Simulation summary

DD-PBE0+SOC gives PbB2SO2F2 (space group Cm) a theoretical electronic band gap of 4.08 eV. PBEsol predicts that trigonal Al2BP3 (space group P3m1) (at 4.5 GPa) has a theoretical electronic band gap of 0.65 eV. r2SCAN+SOC gives orthorhombic Ba2PbF6 (space group Immm) (+1.6% biaxial strain in the (010) plane, other dimensions held) a theoretical electronic band gap of 4.88 eV. WC gives BaLaTe2 (space group P4/mmm) a theoretical electronic band gap of 0.00 eV. M08-SO predicts that rhombohedral LaHBr2 (space group R3m) (on the lattice of LaHCl2) has a theoretical electronic band gap of 6.75 eV. HSEsol gives orthorhombic Ba2IrO3 (space group Immm) a theoretical electronic band gap of 0.00 eV. LDA gives tetragonal Ba2CuAuO4 (space group P4/mmm) (-3% biaxial strain in the (100) plane) a theoretical electronic band gap of 0.00 eV. HSE06 gives orthorhombic Cu2GeS2Se (space group Imm2) (-1% biaxial strain in the (001) plane) a theoretical electronic band gap of 0.81 eV. HISS gives tetragonal HfMo2VC4 (space group P4/mmm) a theoretical electronic band gap of 0.00 eV. PBEsol predicts that L11 PdPt (space group R-3m) has a theoretical electronic band gap of 0.00 eV. HSE06 gives tetragonal In2Ga2AsSb3 (space group P-4m2) (on the lattice of In2Al2AsSb3) a theoretical electronic band gap of 0.23 eV. PBE0 predicts that tetragonal BaSrZnN2 (space group I4mm) has a theoretical electronic band gap of 2.23 eV.